Simulation summary

We ran PBEsol on t-Hf<sub>0.5</sub>Zr<sub>0.5</sub>O<sub>2</sub> (P42/nmc) (clamped to the polar phase's (001) plane at +1% biaxial strain, in its own lowest orientation, one quasi-random Hf16Zr16O64 cell) (remark: the same calculation in r2SCAN+rVV10 missed its lab check; functionals disagree widely) and found that its average low-frequency dielectric constant at constant strain is 105.2, its static permittivity normal to the film at fixed strain, with its fourfold axis in the film's plane is 139.5, its lowest principal clamped static permittivity ε^S is 18.3, its intermediate principal value of the clamped static dielectric tensor is 138.7 and its largest principal static dielectric constant at fixed strain is 158.8.
When monoclinic HfO<sub>2</sub>, space group P21/c, with Te substituted on 6.25% of the cation sublattice (stress-free, one quasi-random Hf30Te2O64 cell) is calculated with r2SCAN, the average low-frequency dielectric constant at constant strain is 18.7, the lowest principal clamped static permittivity ε^S is 16.0, the intermediate principal value of the clamped static dielectric tensor is 19.7 and the largest principal static dielectric constant at fixed strain is 20.4.
We ran PBEsol on polar orthorhombic (Pca21) HfO2 with Ce on 6.25% of the cation sites ((001) film at 0% biaxial strain, one quasi-random Hf30Ce2O64 cell) (remark: not checked against measurements) and found that its average low-frequency dielectric constant at constant strain is 23.6, its static relative permittivity ε<sub>r</sub> along the film normal at constant strain is 23.9, its mean high-frequency relative permittivity is 5.32, its low-frequency dielectric constant along [100], the long axis, at constant strain is 21.0, its ε<sub>b</sub> at fixed strain (static) is 25.8 and its static k value along the polar c axis at fixed strain is 23.9.
When HfO<sub>2</sub>:La (Pca2₁, 6.25% cation-site substitution, 1.56% of O sites vacant for charge balance) ((111) film at -2% biaxial strain, one quasi-random Hf30La2O63 cell) is calculated with r²SCAN+rVV10 (remark: not checked against measurements), the average low-frequency dielectric constant at constant strain is 21.5, the static relative permittivity ε<sub>r</sub> along the film normal at constant strain is 23.7, the mean high-frequency relative permittivity is 4.72, the low-frequency dielectric constant along [100], the long axis, at constant strain is 20.0, the ε<sub>b</sub> at fixed strain (static) is 21.9 and the static k value along the polar c axis at fixed strain is 22.5.
We ran r2SCAN on cerium-doped Hf<sub>0.5</sub>Zr<sub>0.5</sub>O<sub>2</sub> in the polar Pca2_1 phase, Ce on 6.25% of cation sites ((001) film at -1% biaxial strain, one quasi-random Hf15Zr15Ce2O64 cell) (remark: not checked against measurements) and found that its average low-frequency dielectric constant at constant strain is 23.9, its static relative permittivity ε<sub>r</sub> along the film normal at constant strain is 25.6, its mean high-frequency relative permittivity is 5.02, its low-frequency dielectric constant along [100], the long axis, at constant strain is 20.8, its ε<sub>b</sub> at fixed strain (static) is 25.3 and its static k value along the polar c axis at fixed strain is 25.6.
We ran PBEsol on (Al, Cl) co-doped anatase TiO<sub>2</sub> (2 Al_Ti + 2 Cl_O in 8 f.u.) (lowest arrangement found, stress-free, space group P-1, the ideal anatase cell's axes a ≤ b, single domain at 0 K and fixed strain) (remark: the same calculation in r2SCAN+rVV10 missed its lab check) and found that its isotropic average of the static dielectric tensor is 16.0, its static ε<sub>r</sub> (E ∥ a) is 20.6, its static relative permittivity along the b axis is 20.7 and its static dielectric constant along c is 6.82.
When rutile TiO2 ((100) film strained 50% of the way to the lattice of MoO2, space group Pnnm, the ideal rutile cell's axes, single domain at 0 K and fixed strain) is calculated with LDA (remark: the same calculation in r2SCAN+rVV10 missed its lab check; undoped rutile TiO2 comes out much too soft), the isotropic average of the static dielectric tensor is 181, the static out-of-plane permittivity is 132, the static ε<sub>r</sub> (E ∥ a) is 132, the static relative permittivity along the b axis is 198 and the static dielectric constant along c is 212.
When a superlattice of alternating (110) layers of rock-salt MgO and BeO (3 and 1 cation planes in turn, stress-free, space group Pm, pseudocubic axes a ≤ b, single domain at 0 K and fixed strain) is calculated with r²SCAN+rVV10 with PBEsol's Born charges and ε∞ (remark: not checked against measurements; r2SCAN+rVV10 misses the rise in permittivity seen in real (Be,Mg)O films), the isotropic average of the static dielectric tensor is 9.01, the out-of-plane static dielectric constant is 8.09, the static ε<sub>r</sub> (E ∥ a) is 8.51, the static relative permittivity along the b axis is 8.51 and the static dielectric constant along c is 10.0.